Computed values

* In2Ga2P3Sb (Amm2): PBEsol (remark: without LO-TO splitting) highest optical phonon frequency at Γ 328 1/cm
* TeS (P1), -3% biaxial strain in the (001) plane: optPBE-vdW E_strain 3.916 meV/atom, mean in-plane stress σ∥ (positive = tensile) -0.695 GPa
* orthorhombic Sc4As3Se (Cmmm, no. 65): MS-B86bl enthalpy of formation -1.5 eV atom⁻¹
* trigonal Al2Zn2MgLa (P-3m1, no. 164): PBEsol computed bandgap energy 0.0 eV